Computed values

The (Zn_Si–In_Si) defect complex in Si (charge 0, spin 1/2, about Cs symmetry, nucleus: Si with 4 Si at 2.36 to 2.37 Å, 3.82 Å from the atom with the most spin, mean of 2 alike) was studied in hybrid DFT (HSE06) (remark: the cell is far too small for this state; the isotropic part lacks core polarization), where its ²⁹Si isotropic hyperfine coupling constant equals -4.94 MHz and its ²⁹Si anisotropic hyperfine parameter b (with A∥ = a + 2b) equals -2.73 MHz.
The point defect Zn_Si in beta-Si3N4 (charge -1, spin 1/2, about Cs symmetry, nucleus: Si with 4 N at 1.73 to 1.74 Å, 3.34 Å from the atom with the most spin, mean of 2 alike) was studied in DD-PBE0 on HSE06 geometries (remark: the isotropic part lacks core polarization), where its ²⁹Si isotropic hyperfine coupling constant equals 2.66 MHz and its ²⁹Si anisotropic hyperfine parameter b (with A∥ = a + 2b) equals -0.59 MHz.
P on Si's site next to a vacancy of C in 4H-SiC (P63mc) (4H polytype, charge 0, spin 1/2, on the quasi-cubic site of C and the quasi-cubic site of Si, about Cs symmetry, nucleus: Si with 3 C at 1.89 Å, with the most spin) was studied in DD-PBE0 on HSE06 geometries (remark: the isotropic part lacks core polarization), where its ²⁹Si isotropic hyperfine coupling constant equals -423 MHz and its ²⁹Si anisotropic hyperfine parameter b (with A∥ = a + 2b) equals -47.7 MHz.
Within hybrid DFT (HSE06), the point defect Ir_i in alpha-quartz SiO2 (charge +1, spin 1, about C2 symmetry, nucleus: Si with 4 O at 1.60 to 1.63 Å, 3.4 Å from the atom with the most spin, mean of 2 alike) (remark: the isotropic part lacks core polarization) is found to have a ²⁹Si isotropic hyperfine coupling constant of 1.20 MHz and a ²⁹Si anisotropic hyperfine parameter b (with A∥ = a + 2b) of -0.36 MHz.